DFT results

trirutile MgBi2O6, biaxially strained by +2% in the (001) plane / r2SCAN / ε_zz (z normal to the (001) plane): -1.211 %